{"compound": "ScF3(100) at its fivefold site", "system": "reaction Sc(tfac)3* → Sc vacancy + Sc(tfac)3(g) (tfac = trifluoroacetylacetonate) at a top Sc atom (originally bonded to 5 F), 1.62 nm² cell", "method": "r2SCAN+rVV10", "remark": "not checked against measurements; a state may be metastable; crowded by its periodic images; includes a rearrangement of the surface; the vacancy's form may be peculiar to r2SCAN+rVV10", "energy required for desorption of the etch product [eV]": 3.08}